Simulation summary

Formula, Symmetry, Method, Result
TaNb4C4, I4/m, r2SCAN, "minimum plasma frequency over all directions 3.82 eV; largest principal plasma frequency 4.34 eV; plasma frequency along the a axis 3.82 eV; ωp,b 3.82 eV; c-axis plasma frequency 4.34 eV; root-mean-square band velocity at EF 4.70 10⁵ m/s"
ScTiN2, R-3m, r2SCAN, "minimum plasma frequency over all directions 5.59 eV; largest principal plasma frequency 5.74 eV; plasma frequency along the a axis 5.74 eV; ωp,b 5.74 eV; c-axis plasma frequency 5.59 eV; root-mean-square band velocity at EF 6.23 10⁵ m/s"
Mo2CuAl5, P4/mmm, r2SCAN, "minimum plasma frequency over all directions 1.68 eV; largest principal plasma frequency 2.42 eV; plasma frequency along the a axis 1.68 eV; ωp,b 1.68 eV; c-axis plasma frequency 2.42 eV; root-mean-square band velocity at EF 4.69 10⁵ m/s"
B1 hafnium nitride, -, r2SCAN+rVV10, "minimum plasma frequency over all directions 9.40 eV; largest principal plasma frequency 9.40 eV; plasma frequency along the a axis 9.40 eV; ωp,b 9.40 eV; c-axis plasma frequency 9.40 eV; root-mean-square band velocity at EF 11.42 10⁵ m/s"
V6IrAl, Pm-3, r2SCAN, "minimum plasma frequency over all directions 3.00 eV; largest principal plasma frequency 3.00 eV; plasma frequency along the a axis 3.00 eV; ωp,b 3.00 eV; c-axis plasma frequency 3.00 eV; root-mean-square band velocity at EF 2.30 10⁵ m/s"
HfTi2C3, Immm, r2SCAN, minimum plasma frequency over all directions 3.62 eV; largest principal plasma frequency 3.66 eV; root-mean-square band velocity at EF 6.52 10⁵ m/s; ρλ figure of merit 25.4 10⁻¹⁶ Ω m²; best-axis ρλ product 24.9 10⁻¹⁶ Ω m²; resistivity–mean free path product along the least favorable axis 25.8 10⁻¹⁶ Ω m²
Zr3Ru3Ge2B, P-62m, r2SCAN, "minimum plasma frequency over all directions 1.34 eV; largest principal plasma frequency 5.81 eV; plasma frequency along the a axis 1.34 eV; ωp,b 1.34 eV; c-axis plasma frequency 5.81 eV; root-mean-square band velocity at EF 4.58 10⁵ m/s"
FeB-type TiSi, Pnma, r2SCAN, "minimum plasma frequency over all directions 2.43 eV; largest principal plasma frequency 2.51 eV; plasma frequency along the a axis 2.43 eV; ωp,b 2.51 eV; c-axis plasma frequency 2.46 eV; root-mean-square band velocity at EF 3.81 10⁵ m/s"
beta-manganese monoboride, -, r2SCAN, "minimum plasma frequency over all directions 2.70 eV; largest principal plasma frequency 2.73 eV; plasma frequency along the a axis 2.72 eV; ωp,b 2.73 eV; c-axis plasma frequency 2.70 eV; root-mean-square band velocity at EF 3.53 10⁵ m/s"